| Compound | Symmetry | Case | Functional | Remark | Result |
|---|---|---|---|---|---|
| Cu3Ru | P-6m2, #187 | - | DFT (r2SCAN) | - | density 9.911 g/cm³; mean distance to the nearest neighbour 2.547 Å; lattice constant a 2.582 Å; lattice constant c 8.466 Å; mean distance from the Ru site to its 12 nearest neighbours 2.613 Å |
| HgZnPd10 | C2/m, #12 | - | hybrid DFT (HSE06) | - | volume 15.2 Å³/atom |
| Al2Ag2SSe3 | C2, #5 | - | DFT (LDA) | - | formation energy -0.64 eV/atom |
| BaCa2Sr3F6 | C2/m | - | DFT-PBEsol | - | bulk modulus 41 GPa |
| AgScS2 | P-4m2 | - | r2SCAN+SOC | - | computed band gap 1.96 eV |
| NiTiAs | P63/mmc, #194 | constrained to the HfNiAs lattice | HSE12s | - | density of states within about 0.2 eV of the Fermi level 0.481 states/eV per atom; spin polarisation near the Fermi level 14.38 %; largest spin moment on one atom 0.094 μB |
| AuLaSe2 | Pnnm, #58 | (010) plane strained biaxially by -3% | PET-OMat-S+D3(BJ) (machine-learned potential) | without LO-TO splitting | highest zone-center phonon 226 cm-1 |
| Ni2Au | I4/mmm | - | DFT (r2SCAN) | - | density of states within about 0.2 eV of the Fermi level 0.868 states/eV per atom; mean Fermi velocity 3.556 10⁵ m/s; spin polarisation near the Fermi level -65.04 %; largest spin moment on one atom 0.750 μB |
| B7AlN4P4 | P3m1 | - | DFT (r2SCAN) | - | density of states within about 0.4 eV of the Fermi level 0.023 states/eV per atom |
| PbCdSe2 | Pmc21, #26 | - | DFT (LDA) | - | formation energy -0.40 eV/atom |
| Hg3Se2Te | Pmm2, #25 | - | PET-OMat-S (machine-learned potential) | - | shear modulus (Hill average) 13.69 GPa; Young's modulus (Hill average) 36.64 GPa; Poisson's ratio (Hill average) 0.339; longitudinal speed of sound in a polycrystal 2.737 km/s; transverse speed of sound in a polycrystal 1.352 km/s; elastic Debye temperature 141.2 K |
| Cd2Mg3ZnSe6 | P1 | - | DFT (r2SCAN) | - | static dielectric constant 8.1 |